According to r2SCAN meta-GGA, ordered NiGe0.5Si0.5 [P21/m, no. 11] (temperature: 600 K) has a 100 × F_cubic/F_harmonic at classical thermal displacements of 26, a four-phonon scattering as a percentage of all scattering of heat-carrying phonons of 8 and a Wigner coherence term as a percentage of total κL of 8.

According to r2SCAN meta-GGA, Al4SnS7 [Pmn21] (at 300 K) has a 100 × F_cubic/F_harmonic at classical thermal displacements of 17, a four-phonon scattering as a percentage of all scattering of heat-carrying phonons of 8 and a Wigner coherence term as a percentage of total κL of 5.

According to r2SCAN meta-GGA, Cl2H12Sr7 [P-6, no. 174] (temperature: 300 K) has a 100 × F_cubic/F_harmonic at classical thermal displacements of 20, a four-phonon scattering as a percentage of all scattering of heat-carrying phonons of 10 and a Wigner coherence term as a percentage of total κL of 4.

According to r2SCAN+U, the strontium manganese oxide Sr3Mn2O6 [I4/mmm, no. 139] (temperature: 300 K) has a 100 × F_cubic/F_harmonic at classical thermal displacements of 15, a four-phonon scattering as a percentage of all scattering of heat-carrying phonons of 8 and a Wigner coherence term as a percentage of total κL of 6.

According to r2SCAN+rVV10, the bismuth aluminum sulfide BiAlS3 [P21/c, no. 14] (temperature: 600 K) has a 100 × F_cubic/F_harmonic at classical thermal displacements of 23, a four-phonon scattering as a percentage of all scattering of heat-carrying phonons of 12 and a Wigner coherence term as a percentage of total κL of 27.

According to r2SCAN+U+rVV10, BrOTi [Pmmn, no. 59] (temperature: 300 K) has a 100 × F_cubic/F_harmonic at classical thermal displacements of 17, a four-phonon scattering as a percentage of all scattering of heat-carrying phonons of 16 and a Wigner coherence term as a percentage of total κL of 2.

At the r2SCAN+rVV10 level, the silver sulfide AgS2 [C2/m, no. 12] (temperature: 600 K) shows a 100 × F_cubic/F_harmonic at classical thermal displacements of 29, a four-phonon scattering as a percentage of all scattering of heat-carrying phonons of 31 and a Wigner coherence term as a percentage of total κL of 10.

At the r2SCAN+rVV10 level, InCl3 [C2/m] (at 300 K) shows a 100 × F_cubic/F_harmonic at classical thermal displacements of 19, a four-phonon scattering as a percentage of all scattering of heat-carrying phonons of 14 and a Wigner coherence term as a percentage of total κL of 6.

According to r2SCAN meta-GGA, the copper gallium chromium sulfide CuGaCr4S8 [F-43m, no. 216] (temperature: 600 K) has a 100 × F_cubic/F_harmonic at classical thermal displacements of 23, a four-phonon scattering as a percentage of all scattering of heat-carrying phonons of 11 and a Wigner coherence term as a percentage of total κL of 4.

According to r2SCAN meta-GGA, Lu7YO12 [I212121] (at 300 K) has a 100 × F_cubic/F_harmonic at classical thermal displacements of 14, a four-phonon scattering as a percentage of all scattering of heat-carrying phonons of 2 and a Wigner coherence term as a percentage of total κL of 5.

At the r2SCAN meta-GGA level, the yttrium phosphide YP5 [P21/m, no. 11] (temperature: 600 K) shows a 100 × F_cubic/F_harmonic at classical thermal displacements of 23, a four-phonon scattering as a percentage of all scattering of heat-carrying phonons of 7 and a Wigner coherence term as a percentage of total κL of 4.

At the r2SCAN meta-GGA level, the magnesium phosphide MgP2 [P43212, no. 96] (temperature: 600 K) shows a 100 × F_cubic/F_harmonic at classical thermal displacements of 26, a four-phonon scattering as a percentage of all scattering of heat-carrying phonons of 14 and a Wigner coherence term as a percentage of total κL of 5.

At the r2SCAN meta-GGA level, the zinc gallium chromium sulfide Zn3GaCr8S16 [R3m, no. 160] (temperature: 600 K) shows a 100 × F_cubic/F_harmonic at classical thermal displacements of 24, a four-phonon scattering as a percentage of all scattering of heat-carrying phonons of 8 and a Wigner coherence term as a percentage of total κL of 6.

At the r2SCAN meta-GGA level, Fe2La2O3S2 [I4/mmm, no. 139] (temperature: 300 K) shows a 100 × F_cubic/F_harmonic at classical thermal displacements of 17, a four-phonon scattering as a percentage of all scattering of heat-carrying phonons of 16 and a Wigner coherence term as a percentage of total κL of 7.

According to r2SCAN meta-GGA, the strontium platinum oxide Sr3Pt2O6 [C2/c, no. 15] (temperature: 600 K) has a 100 × F_cubic/F_harmonic at classical thermal displacements of 21, a four-phonon scattering as a percentage of all scattering of heat-carrying phonons of 10 and a Wigner coherence term as a percentage of total κL of 18.

At the r2SCAN meta-GGA level, ordered Ge0.5Si0.5S2 [I-4, no. 82] (temperature: 300 K) shows a 100 × F_cubic/F_harmonic at classical thermal displacements of 16, a four-phonon scattering as a percentage of all scattering of heat-carrying phonons of 10 and a Wigner coherence term as a percentage of total κL of 1.

According to r2SCAN meta-GGA, Gd2O7Si2 [P21/c, no. 14] (temperature: 600 K) has a 100 × F_cubic/F_harmonic at classical thermal displacements of 18, a four-phonon scattering as a percentage of all scattering of heat-carrying phonons of 11 and a Wigner coherence term as a percentage of total κL of 35.

At the r2SCAN+U level, Ba2CoSi2O7 [P-421m] (at 300 K) shows a 100 × F_cubic/F_harmonic at classical thermal displacements of 15, a four-phonon scattering as a percentage of all scattering of heat-carrying phonons of 6 and a Wigner coherence term as a percentage of total κL of 10.

According to r2SCAN meta-GGA, IrO9P3 [P-1, no. 2] (temperature: 600 K) has a 100 × F_cubic/F_harmonic at classical thermal displacements of 18, a four-phonon scattering as a percentage of all scattering of heat-carrying phonons of 41 and a Wigner coherence term as a percentage of total κL of 20.

At the r2SCAN meta-GGA level, ordered CaZr0.5Ti0.5O3 [P21/c, no. 14] (temperature: 300 K) shows a 100 × F_cubic/F_harmonic at classical thermal displacements of 15, a four-phonon scattering as a percentage of all scattering of heat-carrying phonons of 10 and a Wigner coherence term as a percentage of total κL of 19.

At the r2SCAN meta-GGA level, the lithium calcium nitride LiCaN [Pnma, no. 62] (temperature: 600 K) shows a 100 × F_cubic/F_harmonic at classical thermal displacements of 23, a four-phonon scattering as a percentage of all scattering of heat-carrying phonons of 7 and a Wigner coherence term as a percentage of total κL of 14.

According to r2SCAN+U, Cr2Ge3O12Sr3 garnet (temperature: 600 K) has a 100 × F_cubic/F_harmonic at classical thermal displacements of 22, a four-phonon scattering as a percentage of all scattering of heat-carrying phonons of 6 and a Wigner coherence term as a percentage of total κL of 23.

According to r2SCAN+rVV10, BaSr3Te4 [Pm-3m] (at 600 K) has a 100 × F_cubic/F_harmonic at classical thermal displacements of 27, a four-phonon scattering as a percentage of all scattering of heat-carrying phonons of 22 and a Wigner coherence term as a percentage of total κL of 8.

According to r2SCAN+rVV10, ε-InSe (temperature: 300 K) has a 100 × F_cubic/F_harmonic at classical thermal displacements of 19, a four-phonon scattering as a percentage of all scattering of heat-carrying phonons of 15 and a Wigner coherence term as a percentage of total κL of 1.